{"formula": "post-perovskite GeMgO3", "sg": "Cmcm", "case": "(100) plane strained biaxially by +2%, remaining dimensions unchanged", "xc": "PBEsol", "median optical transition energy E_med [eV]": 9.719, "strain energy per atom [meV per atom]": 9.606, "half-trace of the in-plane stress tensor (compression negative) [GPa]": 8.297}
{"formula": "BaIO6Sc", "sg": "P312", "case": "lattice fixed to that of BaGdO6I", "xc": "LC-ωPBE", "computed band gap [eV]": 9.11}
{"formula": "Zr3Nb5Si8", "sg": "Pm", "xc": "r2SCAN", "formation energy [eV per atom]": -0.73}
{"formula": "Ge5S2SeTe2", "sg": "I4mm", "xc": "PBEsol", "median optical transition energy E_med [eV]": 1.363}
{"formula": "C8H4As2", "sg": "P21/c", "xc": "r2SCAN+D4", "remark": "doubtful", "electron effective mass m* [m₀]": 1.64}
{"formula": "Al3In3S4Se2", "sg": "P1", "xc": "PBEsol", "remark": "doubtful: the gap is so narrow that the bands may be inverted", "electron effective mass m* [m₀]": 0.25}
{"formula": "copper molybdenum bromide Cu2MoBr6", "sg": "R-3", "case": "lattice fixed to that of Cu2MoCl6", "xc": "HSE06", "maximum local spin moment [Bohr magnetons]": 1.800}
{"formula": "HfZr6In", "sg": "Amm2", "case": "+0.8% uniaxial strain along [001]", "xc": "HSE06", "average DOS within approximately ±0.4 eV of the Fermi level [states/eV per atom]": 0.936, "strain energy per atom [meV per atom]": 0.595, "axial stress under uniaxial loading (tensile positive) [GPa]": 0.912}
{"formula": "intermetallic Au7Ag2", "sg": "P-31m", "xc": "BEEF-vdW", "volume per atom [Å^3/atom]": 18.6}
{"formula": "intermetallic Y3NiZn2Al3", "sg": "P-62m", "case": "uniaxially strained by +2% along [0001]", "xc": "r2SCAN", "lattice constant a [angstrom]": 6.927, "cell parameter along the c axis [angstrom]": 4.226, "mass density [g/cm^3]": 5.079, "average nearest-neighbor distance [angstrom]": 2.718, "distance from zinc to the closest atom in its first coordination shell [angstrom]": 2.747, "first-shell Zn bond distance (max.) [angstrom]": 2.983}
{"formula": "Rh3Co13", "sg": "Cmm2", "xc": "PBEsol", "formation energy [eV per atom]": 0.03}
{"formula": "Ag2AlCl6FeI2", "sg": "P1", "case": "alternating spin-up and spin-down (010) planes", "xc": "r2SCAN", "mass density [g/cm^3]": 3.348, "average nearest-neighbor distance [angstrom]": 2.308}
{"formula": "barium aluminum bromide BaAlBr6", "sg": "Fm-3m", "xc": "PBEsol", "average DOS within approximately ±0.2 eV of the Fermi level [states/eV per atom]": 1.292}
{"formula": "CdMg4SeTe4", "sg": "Imm2", "xc": "LDA", "volume per atom [Å^3/atom]": 31.5}
{"formula": "intermetallic YScZr6Cu4", "sg": "I4mm", "xc": "MACE-MPA-0 (machine-learned potential)", "formation energy [eV per atom]": -0.12}
{"formula": "MgLaFe2Sb2", "sg": "P-3m1", "xc": "r2SCAN", "magnetic moment [μ_B/atom]": 0.83}